Simulation summary

At the r²SCAN+rVV10 level, the etch step (*Si)Ge(OH)3 + H(g) → *Si• + GeH(OH)3(g) (H• breaking the last Ge-Si back bond, from the Ge side) on slab of Si(111) whose top-layer atoms are each capped with one H (periodic slab with a lateral area of 1.15 nm²) shows an outward dipole difference per cell, μ_final − μ_initial, between the surfaces after and before the step, with any gaseous product desorbed of 0.07 e Å.
According to r²SCAN+rVV10, the etch step (*O)3SiF + HF(g) → (*O)2SiF2 + *OH (HF breaking the Si-O back bond; biaxially strained by +2%) on SiO2(101) surface in the α-cristobalite phase with a silanol number of 4.9 OH/nm² (single silanols) (periodic slab with a lateral area of 1.70 nm²) has an outward dipole moment of the cell with the products adsorbed, relative to the unreacted surface of 0.08 e Å.